Simulation summary

r2SCAN run on cubic lead fluoride, temperature: 300, carriers: electrons, doping: 19 finished: longitudinal elastic constant c_l (input to AMSET) = 110 GPa